DFT results

When a Cl atom (in ClF, which has no bond to the surface; bonded to F; accepting 2 H bonds from N) of reacted ClF3 (split into ClF2 (with no bond to the surface) and F (on H)) on AlN(0001) with NH3 adsorbed on a quarter of the first-layer Al atoms and NH2 on all the others (surface coverage 1.00 nm⁻²) is calculated with r²SCAN on r²SCAN+rVV10 geometries (remark: the slab has an unscreened polarization field; other products may be lower; less sure, as electrons probably drifted into a level that the hole pulls down), the Bader charge on Cl in the core-hole state, including the charge of the hole is 0.71 e and the screening electrons gained by the adsorbate with the core hole (Bader count, which overstates charge transfer) is 0.18.